Calculated properties

Task: estimate the r²SCAN+rVV10 with HSE06 band edges result for a missing Cl atom (v(Cl)) in TlRe3Se4Cl2 [P-1] (2i position, fractional coordinates 0.08, 0.92, 0.24).
Answer: unpaired electrons (charge +1) 0.00 and unpaired electrons (charge 0) 1

Q: What does r²SCAN with HSE06 band edges give for a N dopant on an O site (N(O)) in yavapaiite-type BaGe(PO4)2 (8j position, fractional coordinates 0.02, 0.25, 0.32, at the defect's most favourable allowed chemical potentials) (remark: further charges may be stable)?
A: The formation energy with Fermi level at valence band top (charge 0) is 2.71 eV and the formation energy with Fermi level at valence band top (charge -1) is 5.43 eV.

Task: estimate the HSE06 result for Hf on Al's site next to a vacancy of N in wurtzite AlN [P63mc].
Answer: transition level above valence band (+3/+2) 0.46 eV, transition level below conduction band (+3/+2) 5.14 eV, transition level above valence band (+2/+1) 2.83 eV, transition level below conduction band (+2/+1) 2.77 eV, transition level above valence band (+1/0) 3.34 eV and transition level below conduction band (+1/0) 2.26 eV

Task: estimate the r²SCAN+rVV10 result for the (01-1) surface of C14H18Cu2N2O14 [P-1] (ending in H (out of HO) over HO, 2 H, 2 H, O (out of HO) and H, from the bulk band edges).
Answer: ionization potential 5.8 eV